Computed values

Compound & Case & Method & Remark & Thermodynamic charge transition level ε(+1/0) referenced to the InP valence band maximum [eV] & Thermodynamic charge transition level ε(0/-1) referenced to the InP valence band maximum [eV] & Thermodynamic charge transition level ε(-1/-2) referenced to the InP valence band maximum [eV] \\
\hline
In vacancy near the interface of Al$_{2}$O$_{3}$ on an In-terminated InP(001) surface & 9.4 Å into the InP from interface 2, the lower cation-terminated (001) face of InP against Al2O3, at a site bonded to 4 P & TASK & one site in one model; a metastable level in HSE06; the defect moves or rebonds away from this site; the same calculation in HSE06 missed its lab check & 1.07 & 1.23 & 0.53 \\